Computed values

Crystal & Functional & Remark & Result \\
\hline
NbP(101) with a Cu$_2$SnTe$_3$(010) overlayer & r2SCAN+rVV10 & - & work of separation per unit area 1.93 J m⁻²; minimum distance across the interface d$_{min}$ 2.19 angstrom; contact potential difference Φ(Cu$_2$SnTe$_3$) − Φ(NbP) -0.23 eV \\
MnTe(10-10) with a MgAu(111) overlayer & r2SCAN+rVV10 & this method failed a lab check: work of separation & work of separation per unit area 0.94 J m⁻² \\
TaB$_2$(0001) with a W$_5$Si$_3$(101) overlayer & r2SCAN+rVV10 & - & work of separation per unit area 5.01 J m⁻²; minimum distance across the interface d$_{min}$ 2.49 angstrom; contact potential difference Φ(W$_5$Si$_3$) − Φ(TaB$_2$) -0.07 eV \\
cubic SrZrO$_3$(100) with a RuO$_2$(100) overlayer & r2SCAN+rVV10 & this method failed a lab check: work of separation & work of separation per unit area 1.27 J m⁻² \\
P6/mmm SrAg5(10-10) on R-3m CuRhO2(01-12) & r2SCAN+rVV10 & this method failed a lab check: work of separation & work of separation per unit area 2.16 J m⁻² \\
PbO(100) with a CrSBr(001) overlayer & r2SCAN+rVV10 & - & work of separation per unit area 0.21 J m⁻²; minimum distance across the interface d$_{min}$ 3.67 angstrom; interfacial dipole 0.66 eV \\
IrGe$_4$(0001) with a TbMg(111) overlayer & r2SCAN+rVV10 & - & work of separation per unit area 3.52 J m⁻²; minimum distance across the interface d$_{min}$ 2.63 angstrom; contact potential difference Φ(TbMg) − Φ(IrGe$_4$) -1.80 eV \\
Ir(111)/HfSiO$_4$(101) (zircon type) & r2SCAN+rVV10 & this method failed a lab check: a work of adhesion's change between two substrates & interface separation energy 1.17 J m⁻²; work of adhesion (capped at twice the metal surface energy) 1.17 J m⁻²; contact angle 127 ° \\